First-principles data

Formula; Symmetry; Case; Theory; Result; observed
Cd2STe; Pmn21; at 1.5 GPa; HSE06; computed smallest direct gap 1.306 eV; -
Cd2Hg4SeS5; Cm; -; r2SCAN+D4; enthalpy of formation -0.44 eV atom⁻¹; -
MgRh5; P-62m; -1% biaxial strain in the (0001) plane; HSE03; "DOS within ~0.2 eV of EF 0.750 states/eV per atom; strain energy 4.008 meV atom⁻¹; average in-plane stress (tensile positive) -4.572 GPa"; -
c-Zr3N4; I-43d; +1% biaxial strain in the (110) plane; HSE06; "computed smallest direct gap 1.526 eV; strain energy 2.687 meV atom⁻¹; average in-plane stress (tensile positive) 3.766 GPa"; unstrained Zr3N4 (cubic (c-Zr3N4), I-43d): band gap 1.6 eV
Cd4Zn2SeTe5; #156; +1.5% biaxial strain parallel to (0001); HSE06; out-of-plane strain ε⊥ for the (0001) orientation -1.039 %; -
MgHg2ZnTe4 (magnesium mercury zinc telluride); #160; -; TASK; directional harmonic mean hole mass ⟨1/mh*⟩⁻¹ 0.168 m_e; -
Rb3Li2I5 (rubidium lithium iodide); #71; -; PET-OMat-S (machine-learned potential); enthalpy of formation -1.47 eV atom⁻¹; -
CaYAgSe3; Cmcm; -; HSE06; average volume per atom 24.6 Å³/atom; -